Computed values

hybrid DFT (HSE06) run on double perovskite Ba2InTaO6 finished: formation energy = -2.77 eV/atom
DFT-PBE run on Y3Sc3FePd2 (P-62m) finished: formation energy = -0.45 eV/atom
DFT (r2SCAN) run on beta-BaZn2As2 finished: bulk modulus = 55 GPa, shear modulus = 28 GPa, Young's modulus = 71 GPa
DFT (r2SCAN) run on LaFeSn2 (P4/nmm) finished: density = 6.90 g/cm³, energy above competing phases = 203 meV/atom, cohesive energy = 4.12 eV/atom, states at Fermi level = 0.82 per eV per atom
r2SCAN+rVV10 run on chalcopyrite In0.5Al0.5As (I-42d) finished: formation energy = -0.48 eV/atom
DFT (r2SCAN) run on ordered NpIn2.5Ga0.5 (Pbam) finished: largest atomic moment = 3.79 μB, magnetisation = 0.00 T, size of the spin polarisation at Fermi level = 0.0 %, lead of parallel spins over the best other order = -147 meV per magnetic atom
DFT-PBE run on Tl3GaCl6 (P21/c) finished: density = 4.80 g/cm³, energy above competing phases = 57 meV/atom, cohesive energy = 2.81 eV/atom
DFT (r2SCAN) run on NbMoO5 (P-1) finished: formation energy = -2.46 eV/atom
r2SCAN+U run on Na2NiPdF6 (R3) finished: magnetic moment = 0.00 μB/atom
DFT (r2SCAN) run on NbIr2Sn2Sb (P3m1) finished: magnetic moment = 0.00 μB/atom
r2SCAN+U run on K3FeO4 (I-42m) finished: density = 2.64 g/cm³
r2SCAN+rVV10 run on NaSbBr6 (P42/m) finished: formation energy = -0.80 eV/atom
DFT (r2SCAN) run on U3Rh3Ga8 (Imm2) finished: volume = 18.0 Å³/atom
r2SCANh run on ordered MgZr0.5Ti0.5O3 (R3) finished: calculated band gap = 5.27 eV
HSEsol run on vacancy-ordered double perovskite Cs2ZrCl6 finished: magnetic moment = 0.00 μB/atom
DFT (r2SCAN) run on W4Fe11Al5 (I4/m) finished: volume = 12.7 Å³/atom